First-principles data

DFT-r2SCAN gives Ir2Nb3OSn (110) (space group Fd-3m) a surface energy of 1.87 J/m².
DFT-r2SCAN predicts that Ag2Se (001) (space group P21/c) has a surface energy of 0.25 J/m².
DFT-r2SCAN gives O6Sn5 (401) (space group P21/c) a surface energy of 0.47 J/m².
DFT-r2SCAN gives the (010) surface of HfZr3Si5Se (space group Cmcm) a surface energy of 0.26 J/m².